First-principles data

## orthorhombic Ta₂TiSi₆ (C222, #21)
PBEsol+DMFT results
long-time d-shell moment in the paramagnet (maximum over sites): 0.066 μ_B
largest instantaneous d-electron local moment: 1.628 μ_B
quasiparticle mass enhancement: 1.034

## trigonal tellurium (P3₁21, #152), Cu at a substitutional site, 1 out of 27
r²SCAN+D3(BJ)+SOC results
remark: doubtful: it includes the strain energy of another functional's geometry
substitution energy E_sub: 1.0 eV

## Zr3Pt3ZnAl2, (010) film, about 12 Å thick ({10-10} on the underlying hexagonal axes), with Pd for the outermost Pt
HSE06 results
calculated electronic band gap: 0.0 eV

## monoclinic AuPd₂Pt (C2/m, #12), Li-for-Au substitution, 1 out of 9
r2SCAN results
electronic DOS in a window of about ±0.4 eV centered on the Fermi energy: 1.173 states/eV per atom

## orthorhombic GaBiO₃ (Pnma, #62), (001)-oriented surface, d_slab = 10.8 Å
SCAN+rVV10 results
remark: doubtful: the cells may differ in a second way, such as a distortion that only some of them made, so their differences needn't come from the stated change
calculated minimum direct energy gap: 2.841 eV

## Cd2HgO3 (R-3m), (11-20) surface, 5.1 Å film
r2SCAN results
valence band maximum below the vacuum level: 5.3 eV

## monoclinic ordered W₀.₄Mo₀.₆Se₂ (Cm, #8), atomically thin sheet, layer number N = 1
HSE06+D3(BJ) results
electron effective mass: 0.40 m_e

## monoclinic BiSbSSeTe (Pm, #6)
LDA results
remark: doubtful: it includes the strain energy of another functional's geometry
mixing enthalpy with respect to P21/m Sb₂SSeTe and P21/m Bi₂SSeTe: -8.266 meV atom⁻¹

## tetragonal Sn₃CdTe₄ (P4/mmm, #123), (110)-oriented surface, d_slab = 12.4 Å
MACE-MPA-0 (machine-learned potential) results
surface energy: 0.1 J/m2

## trigonal NbTiZr₄N₆ (P3m1, #156)
r²SCAN+SOC results
electronic DOS in a window of about ±0.4 eV centered on the Fermi energy: 0.373 states/eV per atom

## trirutile magnesium ditantalate, Sb-for-Ta substitution, 1 out of 8
PBEsol results
substitution energy E_sub: 5.1 eV

## tetragonal Zn₃AgLa₄ (P4/mmm, #123), Pd-for-Ag substitution, 1 out of 4
r²SCAN+D3(BJ)-ATM+SOC results
electronic DOS in a window of about ±0.4 eV centered on the Fermi energy: 0.896 states/eV per atom

## orthorhombic NiFe₄Mn (Amm2, #38), (010)-oriented surface, d_slab = 8.5 Å
r2SCAN results
calculated electronic band gap: 0.0 eV

## monoclinic ZrSeTe (C2/m, #12), atomically thin sheet, 2-layer-thick film
rev-vdW-DF2 results
WF: 5.2 eV

## trigonal Ta₃Sr₅SbO₁₅ (P3m1, #156)
MACE-MPA-0 (machine-learned potential) results
ω_max(Γ) of the simulation cell: 852.2 cm⁻¹

## vanadium oxyphosphate, neutral vanadium antisite on the P site in a sheet, 28-atom simulation cell
r²SCAN+D3(BJ) results
electron affinity (EA): 6.1 eV